Calculated properties

LiCaGaN$_2$ [P2$_1$/c, #14], absolute temperature 300 K by DFT (r2SCAN) → 50% thermal conductivity accumulation frequency at 100 nm grain size 97 1/cm, 90% thermal conductivity accumulation frequency at 100 nm grain size 228 1/cm
Zn$_2$SnSe$_4$ [I$\bar{4}$, #82], absolute temperature 300 K by r2SCAN+rVV10 → 50% thermal conductivity accumulation frequency at 100 nm grain size 47 1/cm, 90% thermal conductivity accumulation frequency at 100 nm grain size 82 1/cm
CsTbSiS$_4$ [P2$_1$2$_1$2$_1$, #19], absolute temperature 600 K by r2SCAN+rVV10 → 50% thermal conductivity accumulation frequency at 100 nm grain size 42 1/cm, 90% thermal conductivity accumulation frequency at 100 nm grain size 162 1/cm
SnSeS [C2/m, #12], absolute temperature 600 K by r2SCAN+rVV10 → 50% thermal conductivity accumulation frequency at 100 nm grain size 62 1/cm, 90% thermal conductivity accumulation frequency at 100 nm grain size 118 1/cm